Computed values

r2SCAN gives interstitial Ga in WSi2 [I4/mmm] (remark: not checked against measurements; may not be converged with the cell's size; a lower, disordered structure isn't counted; it pushes an atom of Si off its site) a dissolution energy of Ga, referenced to bulk Ga of 6.37 eV.
PBEsol on r²SCAN geometries gives a Pd_Au center in Al2Au [Fm-3m, no. 225] (element-rich limits at μ_i = μ_i(pure element) or where a vacancy formation energy reaches zero, other compounds neglected) (remark: not checked against measurements) a Pd impurity formation energy in the Au-rich limit, referenced to bulk Pd of -0.58 eV and a Pd impurity formation energy in the Al-rich limit, referenced to bulk Pd of -1.93 eV.
r2SCAN gives an extra Ir atom in amorphous Si2N2O (charge +2, Fermi level at mid-gap, mean over cells' lowest sites) (remark: not checked against measurements; a learned potential made the glass; the guest binds to a flaw of the glass in some cells) a dissolution energy relative to bulk Ir of 5.86 eV and a solution energy relative to a free Ir atom of -1.24 eV.
optB86b-vdW on r²SCAN geometries predicts that Os on N's site in V2N [P-31m] (the lowest of the inequivalent sites, rich limits set by the pure elements or spontaneous vacancies, ignoring other compounds) (remark: not checked against measurements) has an Os impurity formation energy in the V-rich limit, referenced to bulk Os of 3.90 eV and an Os impurity formation energy in the N-rich limit, referenced to bulk Os of 7.18 eV.
r2SCAN gives a single Sr impurity in organosilicate low-k glass (SiCOH) with one methyl group for each three Si (charge q = +1, E_F − E_VBM = E_g/2, mean of the per-cell minimum-energy sites) (remark: not checked against measurements; the glass is a bond-switching model) a dissolution energy relative to bulk Sr of -0.59 eV and a solution energy relative to a free Sr atom of -2.42 eV.
PBEsol on r²SCAN geometries gives a Cd_Nb center in Nb4N3 [I4/mmm, no. 139] (lowest-energy inequivalent site) (remark: not checked against measurements) a solution energy of Cd relative to bulk Cd and bulk Nb of 3.57 eV.
optB86b-vdW on r²SCAN geometries gives a Be_W center in W [Im-3m, no. 229] (remark: not checked against measurements) a dissolution energy of Be, referenced to bulk Be of 1.06 eV.
RPBE on r²SCAN geometries predicts that Li on Ni's site in Ni3Si [Pm-3m] (remark: not checked against measurements) has a solution energy of Li relative to bulk Li and bulk Ni of 0.27 eV.
optB86b-vdW on r²SCAN geometries predicts that Cu on Al's site in Ni2Al3 [P-3m1] (the lowest of the inequivalent sites, rich limits set by the pure elements or spontaneous vacancies, ignoring other compounds) (remark: not checked against measurements) has a Cu impurity formation energy in the Ni-rich limit, referenced to bulk Cu of 0.25 eV and a Cu impurity formation energy in the Al-rich limit, referenced to bulk Cu of 1.28 eV.
DD-PBE0 on r²SCAN geometries predicts that an extra Au atom in amorphous HfSiO4 (charge +2, Fermi level at mid-gap, mean over cells' lowest sites) (remark: not checked against measurements; a learned potential made the glass) has a solution energy relative to a free Au atom of 0.23 eV.
r2SCAN predicts that the bound He–vacancy pair, with the vacancy on the Ir site, in AlIr [Pm-3m, no. 221] (He with 8 Al and 6 Ir neighbors, including vacancy formation, chemical potentials from gaseous He and pure Ir) (remark: not checked against measurements; the real crystal is probably full of vacancies, unlike this ideal one) has a heat of solution without zero-point correction of 2.28 eV and a dissolution energy including zero-point vibrational energy of 2.38 eV.
r²SCAN+rVV10 gives one He atom in amorphous GeSe (at one cell's lowest site, centred 2.89 Å from the nearest atom of the undisturbed glass, closest contact He to Se 2.93 Å) (remark: not checked against measurements; a learned potential made the glass) an E_sol (vs. free gas, < 0 if bound) of 0.07 eV and a zero-point vibrational energy (ZPVE) correction to the solution energy of 0.03 eV.